Computed values

Ni2GaSnAl (P2/c), 2 + 2 superlattice by r²SCAN+rVV10 => formation energy per atom -0.36 eV/atom
orthorhombic TiNb2 (Cmcm) by BEEF-vdW (remark: doubtful: it includes the strain energy of another functional's geometry) => formation energy per atom 0.05 eV/atom
tetragonal MnNi4Cu3 (P4/mmm) by PET-OMat-S (machine-learned potential) => compression modulus 126 GPa
cubic MnRhCoAl (F-43m) by DFT (PBEsol) => compression modulus 211 GPa
tetragonal DyCo2BC (I4mm) by SevenNet-l3i5 (machine-learned potential) => compression modulus 174 GPa
tetragonal KRbCu2C4 (P4/mmm), superlattice with a 1 + 1 repeat by hybrid DFT (HSE06) => formation energy per atom 0.24 eV/atom
α-AgGaO2 (R-3m) by SevenNet-l3i5 (machine-learned potential) => formation energy per atom -1.24 eV/atom
tetragonal LaNiSnN (P4/nmm) by DFT (PBEsol) => V/N 17.7 Å3/atom
MoAs (P-6m2) by hybrid DFT (HSE06) (remark: doubtful: it includes the strain energy of another functional's geometry) => formation energy per atom -0.32 eV/atom
PbAt2, sheet, two layers, turned 180°, At over At by r²SCAN+rVV10 => length of lattice vector a 4.597 Å, average nearest-neighbour interatomic distance 3.311 Å, thickness d from the bottommost to the topmost atom 12.07 Å, center-to-center interlayer distance 8.105 Å
tetragonal Cu2TlInSe4 (I-4), superlattice with a 1 + 1 repeat by hybrid DFT (HSE06) (remark: doubtful: it includes the strain energy of another functional's geometry) => formation energy per atom -0.46 eV/atom
monoclinic Ag4SiGeS2Te4 (Cm), superlattice with a 1 + 1 repeat by hybrid DFT (HSE06) => V/N 27.6 Å3/atom